{"formula": "amorphous Al2O3 (7.2 F nm⁻²)", "case": "reaction Al* + 3 F* + 3 SiBr4(g) → Al vacancy + AlBr3(g) + 3 SiFBr3(g) at a top Al atom (originally bonded to 2 O and 2 F), 1.11 nm² cell", "xc": "r²SCAN+rVV10", "remark": "this method missed its lab check on which materials etch; one patch of a glass that a learned potential made; the surface is metastable, as it has a lower form", "overall reaction energy per removed atom [eV]": 2.34}
{"formula": "bond cleavage in adsorbed CHNH2 yielding CHNH* + H* on the Mo/Si termination of tetragonal MoSi2(110)", "xc": "harmonic transition-state theory on RPBE//rev-vdW-DF2", "log10(k1/s⁻¹), forward step, T = 200 °C": 2.8, "log10(k1/s⁻¹), forward step, T = 300 °C": 4.6, "log10(k1/s⁻¹), forward step, T = 400 °C": 5.8, "lg(k_rev/s⁻¹) at 300 °C, site-normalised, unit coverages": -1.0}
{"formula": "S-doped InAs (F-43m, 6.25% of As sites substituted, 1.1×10²¹ cm⁻³)", "case": "periodic array of neutral dopants, at the undoped r2SCAN+rVV10 lattice, no spin-orbit coupling", "xc": "TASK on r²SCAN geometries", "remark": "not checked against measurements; the sampled k-points may miss some valleys", "penetration of the Fermi level into the conduction band of the impurity-free host with as many electrons in a uniform positive background [eV]": 1.399}
{"formula": "B2 LiHg", "xc": "RPBE", "cell parameter a [Å]": 3.412, "observed": "a = 3.294 Å (CsCl type (B2), at 50.9 at.% Li)"}